Calculations on tris(acetylacetonato)iridium adsorbed on a full inhibitor layer of (dimethylamino)trimethylsilane (bound by SiMe3(NMe2) + H* → SiC3H9* + C2H7N; 2.8 per nm²), less one molecule per cell, on amorphous SiO2 surface with an OH density of 4.1 nm⁻² (surface cell area 1.45 nm², p = 10 Pa) with transition-state theory on rev-vdW-DF2//r2SCAN+rVV10 (remark: not checked against measurements; one patch of a glass that a learned potential made; the slab has a lower form; with estimated vibrations) yield a log10 of the equilibrium fractional coverage by the intact molecule, ignoring reactions (250 °C) of -9.3. Calculations on the transition state of the gas-phase oxidative addition Rh(acac)(cod) + SiH2Cl2 → RhH(SiHCl2)(acac)(cod) (singlet path; acac: acetylacetonate, cod: 1,5-cyclooctadiene) with ωB97X-D3(BJ) yield a magnitude of the imaginary frequency of 69 cm-1 and a total Hirshfeld charge on the first reactant's atoms of 0.09 e. With HSE, we obtain for polar orthorhombic (Pca21) HfO2 with In on 6.25% of the cation sites and Nb on 6.25% of the cation sites (stress-free, one quasi-random Hf28In2Nb2O64 cell, single domain, axis 1 the long one and 3 along the polarization as counted from fluorite) (remark: not checked against measurements) an elastic constant C44 of 95 GPa, an elastic constant C55 of 84 GPa and an elastic constant C66 of 127 GPa. Calculations on wurtzite Al0.75Sc0.25N with substitutional Ca on 6.25% of cations, charge-compensated by N vacancies on 2.08% of the N sublattice (fully relaxed, single Al33Sc12Ca3N47 SQS) with r2SCAN+rVV10 yield a longitudinal sound speed along c at open circuit of 8.87 km/s. Calculations on Mg_Mo in tetragonal MoSi2 (molybdenum disilicide) in I4/mmm with r2SCAN + defect scattering theory (remark: not checked against measurements; only the initial slope, as a whole at.% may add far less; may not be converged with the cell's size) yield a residual resistivity in the dilute limit (averaged over directions) of 137 μΩ cm per at.%, a residual resistivity in the dilute limit (along a) of 191 μΩ cm per at.% and a residual resistivity in the dilute limit (along c) of 29.7 μΩ cm per at.%. Calculations on the gas-phase reaction Si(OMe)3(acac) → Si(OMe)2(acac) + OMe (acac: acetylacetonato) with CCSD(T)//PBE0-D3(BJ) (remark: not checked against measurements) yield a bond dissociation enthalpy at 298 K of 295.3 kJ/mol. Calculations on interstitial H near the interface of amorphous Al2O3 on amorphous SiO2 (3.6 Å into the amorphous SiO2 from interface 2, bonded to 1 O at charge +1, bonded to 1 Si at charge -1, Fermi level at the VBM of amorphous Al2O3, against H2 molecules) with HSE (remark: one site in one model; a lower state of another sort isn't counted; not checked against measurements) yield a formation energy (charge 0) of 2.28 eV. Calculations on the reaction Hf(MeCp)2Me(OMe) → Hf(MeCp)2(OMe)* + Me* (Hf(MeCp)2Me(OMe) = methoxo(methyl)bis(methylcyclopentadienyl)hafnium) at a full inhibitor layer of 3-hexyne (bound by hexyne → C6H9* + ½ H2; 3.4 per nm²), less one molecule per cell, on bare W(110) (1.48 nm² cell) with r2SCAN+rVV10 (remark: not checked against measurements; from a constrained structure, not a true saddle) yield a transition-state energy (relative to the separated reactants) of 1.27 eV, an activation barrier (from the adsorbed state) of 2.24 eV and a shift of the transition-state energy by the inhibitor (inhibited less uninhibited surface, each at its best site) of 4.35 eV. Calculations on tetragonal (P42/nmc) HfO2 with Nd on 6.25% of the cation sites and compensating vacancies on 1.56% of the O sites (clamped to the polar phase's (111) plane at 0% biaxial strain, in its own lowest orientation, one quasi-random Hf30Nd2O63 cell) with GGA-PBEsol (remark: not checked against measurements; the tetragonal cell is distorted, and is tetragonal only on average) yield a mean optical permittivity of 5.11. Calculations on gaseous SeCl(OEt) (name: chloro(ethoxo)selenium) with binary-encounter-Bethe (BEB) theory on Hartree-Fock orbitals with an ωB97M-V threshold (remark: not checked against measurements) yield a total electron-impact ionization cross section at 10 eV of 0.232 Å², a total electron-impact ionization cross section at 12 eV of 0.657 Å², a total electron-impact ionization cross section at 15 eV of 1.83 Å², a total electron-impact ionization cross section at 20 eV of 4.73 Å², a total electron-impact ionization cross section at 30 eV of 8.99 Å² and a total electron-impact ionization cross section at 50 eV of 12.6 Å². With r2SCAN+rVV10, we obtain for Hf0.5Zr0.5O2, tetragonal, S.G. P42/nmc, 3.12% of cation sites occupied by Ce (fully relaxed, single Zr16Hf15CeO64 SQS) a density of 8.214 g/cm³ and an effective polar phonon frequency of 180 cm-1. With PBEsol on HSE06 geometries, we obtain for Zn on Ga's site in beta-Ga2O3 in C2/m (charge 0, spin 1/2, on the Ga site with 4 O at a mean 1.84 Å, about Cs symmetry, nucleus: Ga with 4 O at 1.83 to 1.87 Å, 4.43 Å from the atom with the most spin, mean of 2 alike) (remark: the isotropic part lacks core polarization) an isotropic ⁶⁹Ga hyperfine coupling a of -5.73 MHz and an axial ⁶⁹Ga hyperfine coupling b (A∥ = a + 2b) of 0.63 MHz.